DFT results

DFT-r2SCAN gives Ti3Ta2Mo2Zn in P4/mmm (wavelength: 633, thickness: 10) a metric chroma (C*) of 5, a solar absorptance of a flat surface of 39 %, a T_vis (daylight, 10 nm thick film) of 21 %, a width of the photon-energy interval showing hyperbolic behaviour of 0.00 eV and a polarization-dependent reflectance difference (633 nm) of 8 points. r2SCAN with spin-orbit coupling predicts that BaZnBi₂ in I4/mmm, no. 139 has an Eg (r2SCAN+SOC) of 0.00 eV. phonons alone in r2SCAN, at 300 K predicts that Li₂AuIn₂ in I4₁/amd, no. 141 has a r2SCAN electron mean free path at 300 K of 8.2 nm. DFT-r2SCAN gives LiSn₂As₂ in R3̄m, no. 166 an electron-phonon resistivity at 300 K of 83.2 μΩ cm.